Calculated properties

With PBE, we obtain for ScInGaN3 (space group P3m1) (+0.75% uniaxial strain along [1-100]) (remark: without LO-TO splitting) a top zone-centre optical mode of 641 1/cm.

With PBEsol, we obtain for trigonal InScN2 (space group P3m1, no. 156) (3 GPa) (remark: without LO-TO splitting) a top zone-centre optical mode of 570 1/cm.

Calculations on cubic Mg3ZnO4 (space group P-43m, no. 215) (ε_biax = -1% in the (001) plane) with PBE (remark: without LO-TO splitting) yield a top zone-centre optical mode of 527 1/cm.

Calculations on rhombohedral CaCNSb (space group R3m, no. 160) with PBEsol (remark: without LO-TO splitting) yield a top zone-centre optical mode of 1744 1/cm.

With SevenNet-0 (machine-learned potential), we obtain for cassiterite (SnO2) (remark: without LO-TO splitting) a top zone-centre optical mode of 699 1/cm. In the lab, it shows a highest zone-centre phonon of 776 cm⁻¹ (rutile, single crystal, B2g, Raman).

Calculations on CaGaGeH (space group P3m1) with r2SCAN (remark: without LO-TO splitting) yield a top zone-centre optical mode of 1248 1/cm.

Calculations on monoclinic In2Ga2SbBi3 (space group Pm, no. 6) with MACE-MPA-0 (machine-learned potential) (remark: without LO-TO splitting) yield a top zone-centre optical mode of 130 1/cm.

With PBE, we obtain for monoclinic Rb2Na2Se3S3 (space group Cm, no. 8) (remark: without LO-TO splitting) a top zone-centre optical mode of 417 1/cm.

With PBE+D3(BJ), we obtain for trigonal InGaSSe (space group P3m1, no. 156) (ε_biax = +2.4% in the (0001) plane) (remark: without LO-TO splitting) a top zone-centre optical mode of 287 1/cm.

With SevenNet-0 (machine-learned potential), we obtain for Pb2HfTiO6 (space group P4mm) (remark: without LO-TO splitting) a top zone-centre optical mode of 737 1/cm.

Calculations on cubic K2MgZnH6 (space group Fm-3m, no. 225) with PET-OMat-S (machine-learned potential) (remark: without LO-TO splitting) yield a top zone-centre optical mode of 1294 1/cm.

Calculations on tetragonal Hf2ZrTiSe8 (space group P-42m, no. 111) with SevenNet-l3i5 (machine-learned potential) (remark: without LO-TO splitting) yield a top zone-centre optical mode of 263 1/cm.

With MACE-MPA-0 (machine-learned potential), we obtain for orthorhombic RbV2O5 (space group Pmmn, no. 59) (remark: without LO-TO splitting) a top zone-centre optical mode of 973 1/cm.

Calculations on trigonal TiMoS3Se (space group P3m1, no. 156) with GFN1-xTB (tight binding) (remark: doubtful: it relaxed to a cell whose proportions differ from the given one's by over 8%; without LO-TO splitting) yield a top zone-centre optical mode of 388 1/cm.

Calculations on tetragonal In2Sc5N7 (space group I-4m2, no. 119) with PET-OMat-S (machine-learned potential) (remark: without LO-TO splitting) yield a top zone-centre optical mode of 639 1/cm.

Calculations on trigonal Ba2SrO3 (space group P-3m1, no. 164) (1 GPa) with PBE (remark: without LO-TO splitting) yield a top zone-centre optical mode of 398 1/cm.